First-principles data

r2SCAN ΔSCF on r2SCAN+rVV10 geometries predicts that a surface Ru atom (bonded to 6 Al and 4 Ru, and to F of the adsorbate; level with the adsorbate-free surface's top heavy atom; one of 2 alike) beside reacted F2 (split into 2 × F (on Al and Ru)) on clean RuAl(110) (coverage 1.00 per nm²) (remark: its lab check passed, but had no case like this; other products may be lower) has a core-level Ru 3d5/2 binding-energy shift (relative to the substrate's own line) of -0.12 eV, an initial-state part of the Ru 3d5/2 shift (relative to the substrate's own line) of 0.01 eV and a final-state (screening) part of the Ru 3d5/2 shift (relative to the substrate's own line) of -0.13 eV.